Calculated properties

crystal  space group  method  remark  result
triclinic Cd2 Mg4 Se5 Te1  P1, no. 1  GGA-PBEsol  -  polycrystalline longitudinal sound velocity 3.937 km/s; transverse elastic wave velocity in the polycrystal 1.823 km/s; θ_D from the mean sound velocity 201.7 K
Ba2SrPbTe3S  Pm  GGA-PBEsol  -  low-frequency dielectric constant 16.8
trigonal Cu1 In3 Pd2  P3̄m1, no. 164  GGA-PBEsol  without LO-TO splitting  top zone-centre optical mode 161 cm^-1
tetragonal Ga1 Hg1 K1 Se4 Zn1  I4̄, no. 82  GW (G0W0 from r²SCAN)  -  calculated band gap E_g 1.28 eV